Computed values

Crystal; Symmetry; Case; Method; Electron affinity (EA) [eV]
InScO3; R3c; (11-20) surface, 10.8 Å film; DFT (PBE); 4.5